First-principles data

[DFT (LDA)] In4AlSb2As3 (C2) (remark: doubtful: it includes the strain energy of another functional's geometry): energy of mixing from In4AlSb5 and In4AlAs5 in the I-4 structure = 12.98 meV/atom